According to r2SCAN, Ni substituting for W at the Σ7 (321)[-111] symmetric tilt grain boundary in bcc W (boundary area 0.38 nm² per nickel atom, laterally clamped tension normal to the boundary at 0 K, bicrystal with 60 sites, least width 5.5 Å, boundary spacing 13 Å, clean bicrystal length as gauge length, tension counted positive) (remark: not fully relaxed) has a normal stress under 10.5% tensile strain of 21.9 GPa and a normal stress under 12% tensile strain of 21.6 GPa.
At the PBEsol level, the Σ5 (310)[001] symmetric tilt grain boundary in bcc Mo (pulled along its normal at 0 K with the lateral lattice held, 26-site bicrystal 3.2 Å across at its narrowest with boundaries 13 Å apart, 450 eV cutoff, strain counted from the clean bicrystal's length, tension positive) shows a normal stress under 14.25% tensile strain of 35.2 GPa.
At the r2SCAN level, the Σ = 5 (310) symmetric tilt boundary about [001] in fcc copper decorated with substitutional antimony (boundary area 0.20 nm² per antimony atom, laterally clamped tension normal to the boundary at 0 K, bicrystal with 40 sites, least width 3.6 Å, boundary spacing 12 Å, clean bicrystal length as gauge length, tension counted positive) shows a normal stress under 0% tensile strain of -6.0 GPa, a normal stress under 3% tensile strain of -0.3 GPa, a normal stress under 6% tensile strain of 4.6 GPa, a normal stress under 9% tensile strain of 8.5 GPa, a normal stress under 12% tensile strain of 11.5 GPa and a normal stress under 15% tensile strain of 12.6 GPa.
According to PBEsol, the Σ5 (210)[001] symmetric tilt grain boundary in fcc Al (elongated normal to the grain boundary at 0 K with transverse dimensions constrained, 32-site bicrystal of least width 4.0 Å, boundaries separated by 15 Å, 450 eV plane-wave cutoff, strain based on the clean bicrystal's length, positive values tensile) has a normal stress under 0% tensile strain of 0.1 GPa, a normal stress under 3% tensile strain of 3.0 GPa, a normal stress under 6% tensile strain of 5.5 GPa, a normal stress under 9% tensile strain of 7.4 GPa, a normal stress under 12% tensile strain of 8.3 GPa and a normal stress under 15% tensile strain of 9.1 GPa.
At the RPBE level, the Σ3 (111)[1-10] symmetric tilt grain boundary in CsCl-type IrAl (elongated normal to the grain boundary at 0 K with transverse dimensions constrained, 32-site bicrystal of least width 4.2 Å, boundaries separated by 14 Å, 450 eV plane-wave cutoff, strain based on the clean bicrystal's length, positive values tensile) (remark: not fully relaxed) shows a normal stress under 16.5% tensile strain of 17.2 GPa and a normal stress under 18% tensile strain of 17.1 GPa.
According to RPBE, Tl substituting for Au at the Σ7 (321)[-111] symmetric tilt grain boundary in fcc Au (boundary area 0.32 nm² per thallium atom, laterally clamped tension normal to the boundary at 0 K, bicrystal with 44 sites, least width 5.1 Å, boundary spacing 12 Å, clean bicrystal length as gauge length, tension counted positive) (remark: not fully relaxed; a rearranged structure's, as it has already given way in part) has a normal stress under 12.75% tensile strain of 2.8 GPa, a normal stress under 13.5% tensile strain of 2.7 GPa and a normal stress under 15% tensile strain of 2.9 GPa.
At the PBEsol level, the Σ = 5 (310) symmetric tilt boundary about [001] in fcc silver decorated with substitutional gallium (boundary area 0.27 nm² per gallium atom, laterally clamped tension normal to the boundary at 0 K, bicrystal with 40 sites, least width 4.1 Å, boundary spacing 13 Å, clean bicrystal length as gauge length, tension counted positive) shows a normal stress under 14.25% tensile strain of 11.3 GPa.
At the PBEsol level, the (10-12)[1-210] symmetric tilt grain boundary in hcp Ru (elongated normal to the grain boundary at 0 K with transverse dimensions constrained, 32-site bicrystal of least width 2.7 Å, boundaries separated by 13 Å, 450 eV plane-wave cutoff, strain based on the clean bicrystal's length, positive values tensile) shows a normal stress under 0% tensile strain of 0.1 GPa, a normal stress under 3% tensile strain of 14.7 GPa, a normal stress under 6% tensile strain of 25.7 GPa, a normal stress under 9% tensile strain of 33.7 GPa, a normal stress under 12% tensile strain of 38.9 GPa and a normal stress under 15% tensile strain of 40.5 GPa.
According to r2SCAN, a perfect crystal of fcc Ir (0 K tensile loading normal to (113), laterally clamped and unsheared, slip excluded by the minimal cell, tension-positive convention) has a normal stress under 18% tensile strain of 51.9 GPa, a normal stress under 18.75% tensile strain of 51.9 GPa, a normal stress under 19.5% tensile strain of 51.8 GPa, a normal stress under 21% tensile strain of 51.6 GPa, a normal stress under 24% tensile strain of 50.6 GPa and a normal stress under 27% tensile strain of 49.0 GPa.
According to RPBE, the Σ9 (221)[1-10] symmetric tilt grain boundary in CsCl-type NiAl (pulled along its normal at 0 K with the lateral lattice held, 56-site bicrystal 4.0 Å across at its narrowest with boundaries 14 Å apart, 450 eV cutoff, strain counted from the clean bicrystal's length, tension positive) (remark: a lower structure of the boundary may exist) has a normal stress under 18% tensile strain of 18.1 GPa and a normal stress under 21% tensile strain of 18.5 GPa.